Within B3LYP-D4/C-PCM, the wet-etch step in which HF and H<sub>3</sub>O⁺ in water jointly break the Ge-O bond of the GeO<sub>2</sub> cluster model Ge(OGeH<sub>3</sub>)(OH)<sub>2</sub>-OGeH<sub>3</sub> (microsolvated by 3 additional H2O, c(preassociated etchant) = 1 mol/L, associative path) (remark: this method missed its lab check) is found to have a rise in G at 25 °C evaluated between the same two points as the ωB97M-V barrier of 22.7 kJ/mol.
Within r2SCAN, the P6₃mc phase of GaN with 1.39% of its gallium atoms replaced by lead (6.1×10²⁰ cm⁻³) (without spin-orbit coupling, periodic arrangement of neutral dopant atoms, undoped bulk r2SCAN cell dimensions) (remark: not checked against measurements; its carriers are neither clearly free nor bound) is found to have a magnetic moment per dopant atom of 0.97 μ_B, a local magnetization on Pb of 0.20 μ_B and a magnetic moment on the nearest neighbors of Pb of 0.57 μ_B.
Within RPBE//r²SCAN+rVV10, the reaction N-H* + Ti(NMe2)4 → N-Ti(NMe2)3* + HNMe2 (first ligand exchange) on (NH<sub>2</sub> + H)/AlN(10-10) at a coverage of one NH<sub>2</sub> on each surface Al and one H on each surface N (cell area 0.93 nm²) (remark: not checked against measurements; other bonds change too) is found to have a final-state energy with the by-product desorbed, referenced to the isolated reactants of 1.59 eV, an E(adsorbed products before desorption) − E(separated reactants) of 1.91 eV and an energy required to desorb the gaseous product of -0.33 eV.
Within rev-vdW-DF2//r²SCAN+rVV10, the reaction O-H* + SiMe(NMe2)3 → O-SiMe(NMe2)2* + HNMe2 (first ligand exchange) on hydroxylated α-Al<sub>2</sub>O<sub>3</sub> (0001) with a bridging OH density of 15.3 nm⁻² (cell area 1.37 nm²) (remark: not checked against measurements) is found to have a reactant adsorption energy (negative if bound) of -0.73 eV, a final-state energy with the by-product desorbed, referenced to the isolated reactants of -0.62 eV, an overall reaction energy at the most favourable site found (isolated reactants → isolated products) of -0.80 eV, an E(adsorbed products before desorption) − E(separated reactants) of -1.12 eV and an energy required to desorb the gaseous product of 0.49 eV.
Hf-site Zn near the a-HfO<sub>2</sub>/a-InGaZnO<sub>4</sub> interface (interface 2, depth 1.3 Å into a-HfO<sub>2</sub>, 6 oxygen neighbors) was studied in TASK (remark: one site in one model; a metastable level in HSE06; the glass itself may hold the carrier; includes a wider rearrangement of the stack; involves a charge at which the stack's own anions bond to each other; the same calculation in HSE06 missed its lab check), where its defect level (+2/+1) above E<sub>V</sub> of a-InGaZnO<sub>4</sub> equals 0.57 eV and its defect level (+1/0) above E<sub>V</sub> of a-InGaZnO<sub>4</sub> equals 0.65 eV.
A Ga atom (bonded to 4 O; 2.71 Å from the defect) at an O vacancy holding one H (charge +1; as H on metal; the missing O was bonded to 2 Ga and 1 Zn; nearest metals Ga at 1.8 Å, Zn at 2.1 Å, Ga at 2.7 Å, Ga at 3.6 Å and Ga at 3.6 Å) in amorphous Ga-Zn oxide (Ga:Zn = 2:1) was studied in HSE06 on r²SCAN geometries (remark: such values missed their lab check; a learned potential made the glass), where its C_Q(⁷¹Ga) equals -14.0 MHz.
Within r²SCAN ΔSCF, the O atom (of those within 4 Å) whose 1s level changes most at interstitial H (charge -1) in low-density amorphous InGaZnO<sub>4</sub> (5.53 g/cm³) (remark: not checked against measurements; a learned potential made the glass; without the cell's charged background, about 0.2 eV higher per unit of positive charge; some sites include a lasting rearrangement of the glass; most sites probably have a lower form) is found to have a site-averaged O 1s CLS (32 sites, site BE minus mean O BE in the defect-free film) of -0.42 eV, an O 1s core-level binding energy shift relative to the O average in the defect-free film (minimum over 32 sites) of -1.10 eV and an E<sub>b</sub>(O 1s, highest of 32 sites) − E<sub>b</sub>(O 1s, defect-free film mean) of 0.19 eV.
CH<sub>3</sub>O(ads) → HCHO(ads) + H(ads) on Al/Cu-terminated θ-CuAl<sub>2</sub>(101) was studied in optB88-vdW//rev-vdW-DF2 (remark: the same calculation in rev-vdW-DF2 missed its lab check), where its reaction barrier measured from the adsorbed reactant equals 1.77 eV.
cubic cadmium(II) sulfide (CdS) (No. 216) (under [110] uniaxial tensile stress) was studied in RPBE (remark: not checked against measurements), where its critical engineering strain ε<sub>c</sub> at peak tensile stress equals 27.5 %.
Within r²SCAN-D4//ωB97X-D3(BJ), the gas-phase dissociative ionization e⁻ + Hf(OMe)3(SMe) → Hf(OMe)3 + SMe⁺ (rearranged) + 2 e⁻ (remark: not checked against measurements) is found to have a thermochemical reaction threshold ΔE(0 K) of 11.75 eV.
An O atom (bonded to 2 In and 1 Ga; 2.40 Å from the defect) at an O vacancy with one H 3.9 Å away (charge -1; as H on metal; the missing O was bonded to 1 In, 2 Ga and 1 Zn; the metals nearest to the vacant site are Ga at 1.8 Å, In at 2.0 Å, In at 2.2 Å, Zn at 2.5 Å and In at 3.2 Å) in a-In–Ga–Zn–O with cation ratio In:Ga:Zn = 1:2:1 was studied in HSE06 on r²SCAN geometries (remark: such values missed their lab check; a learned potential made the glass; the structure isn't a minimum in HSE06; metals trap two of the electrons, and in HSE06 such forms are almost never as stable as charge +1), where its ¹⁷O quadrupolar coupling constant C_Q equals 3.94 MHz.
The etch step (*Ge)SiH2Cl + HF(g) + H2O(g) → *GeH + H2O(g) + SiH2ClF(g) (HF breaking the last Si-Ge back bond, with H2O as the proton's relay) on Ge(111), with one H on each top Ge atom (1.25 nm² cell) was studied in r²SCAN+rVV10, where its d(Ge–H) of the new bond in the product equals 1.54 Å.